Crystal	Symmetry	Case	Method	Result
Hf₄BN₃	R-3m	spin-orbit: if heavy	Eliashberg theory (on r2SCAN's linear response, with PBEsol's spin-orbit correction)	clean-limit coherence length (r2SCAN, with any SOC correction) 79 nm; relative spread of the superconducting gap over the Fermi surface (r2SCAN, with any SOC correction) 76 %; product λ⟨ω²⟩ of EPC constant and mean square phonon frequency in r2SCAN, with any SOC correction 973 meV²
rock-salt TaC	Fm-3m	-	Eliashberg theory (on r2SCAN's linear response, with PBEsol's spin-orbit correction)	clean-limit coherence length (r2SCAN, with any SOC correction) 54 nm; product λ⟨ω²⟩ of EPC constant and mean square phonon frequency in r2SCAN, with any SOC correction 1249 meV²; ω_ln 19.5 meV